Compound & System & Theory & Remark & Result \\
\hline
clean hexagonal La2O3(0001) & O atom (bonded to H and C, and to 2 La of the surface) of intact adsorbed HCOOH, adsorbate coverage of 0.83 per nm² & r²SCAN on r²SCAN+rVV10 geometries & at best metastable, as a reacted form is lower; a bond of the surface opens; a little less sure, as it converged slowly & atoms-in-molecules (AIM) charge on O with the core vacancy present and its charge counted -0.93 e; core-hole-induced increase in the adsorbate's Bader electron count (overestimates CT) 0.26 \\
interstitial titanium impurity in amorphous hydrogenated silicon-rich nitride (SiN:H, 13% H) & q = 0, average of the lowest-energy sites of the cells & r²SCAN+rVV10 on r²SCAN geometries & not checked against measurements; the glass is a bond-switching model & E_sol vs. bulk Ti 0.09 eV; solution energy relative to an isolated Ti atom -4.78 eV \\
C diffusion along the coincidence interface of Mo(110) with Si-terminated 3C-SiC(111) & 6:5 lattice match, 19.5° rotation, strains of 2.3% and 0.2% in SiC & RPBE & the same calculation in r2SCAN missed its lab check; an idealized interface & energy barrier for interstitial carbon migration parallel to [-111] 1.16 eV; energy barrier for interstitial carbon migration parallel to [1-12] 1.68 eV \\
gas-phase abstraction Rh(MeCp)(chd) + CH3 → Rh(cyclo[CH2CHCHCHCHCH])(MeCp) + CH4 & chd: 1,3-cyclohexadiene & PBE0-D3(BJ)//ωB97X-D3(BJ) & the same calculation in ωB97M-V missed its lab check on activation energies & ΔH‡(298 K) relative to separated reactants on the doublet surface 14.5 kJ/mol \\